compound & space group & case & method & Co-O bond length (4 nearest O atoms) [Å] \\
\hline
wurtzite OZn & P6$_{3}$mc, no. 186 & cobalt at the zinc position, uncharged, 3 unpaired e⁻ & PBEsol & 1.96 \\